Calculated properties

1. ceria (CeO2) (Fm-3m, cubic), C1 (fluorite) structure, fully relaxed tensile deformation in the [100] direction: r²SCAN small-strain Young's modulus 314 GPa
2. platinum dialuminide (PtAl2) (Fm-3m, cubic), C1 (fluorite) structure, fully relaxed tensile deformation in the [211] direction: r²SCAN small-strain Young's modulus 124 GPa
3. magnesium aluminate (MgAl2O4) (Fd-3m, cubic), spinel structure, uniaxial tension along [111], other stresses relaxed: r²SCAN small-strain Young's modulus 373 GPa
4. IrAl3 (P63/mmc), Na3As-type structure, in tension along [0001], other stresses relaxed: r²SCAN small-strain Young's modulus 358 GPa